Sr3SSe2 (P-3m1), +0.5% uniaxial strain along [1-100] / GGA-PBEsol / energy relative to the unstrained cell 0.149 meV/atom / uniaxial stress, positive in tension 0.334 GPa
β-cristobalite SiO2 (I-42d), +3% biaxial strain in the (110) plane / MACE-MPA-0 (machine-learned potential) / energy relative to the unstrained cell 7.572 meV/atom / mean in-plane stress, positive in tension 2.513 GPa
Zn3Al (C2/m), -1% biaxial strain in the (010) plane / r2SCAN+D4 (remark: doubtful: the k-mesh, or the interpolation on it, may be too coarse) / energy relative to the unstrained cell 1.237 meV/atom / mean in-plane stress, positive in tension -1.190 GPa
SnSTe (I212121), -3% uniaxial strain along [100] / LDA (remark: doubtful: it relaxed to a cell whose proportions differ from the given one's by over 8%) / energy relative to the unstrained cell 2.662 meV/atom / uniaxial stress, positive in tension -0.895 GPa